When Cu2WTe4 (I-42m) (temperature: 600, bands: hse06, carriers: holes, doping: 19) is calculated with phonons at Γ and the response to a field (r²SCAN), the static permittivity, as AMSET was given it is 9.8 and the polar phonon's effective energy is 15 meV.
When InGaTe2 (Pm) is calculated with phonons at Γ and the response to a field (r²SCAN+rVV10), the static permittivity, as AMSET was given it is 10.6 and the polar phonon's effective energy is 22 meV.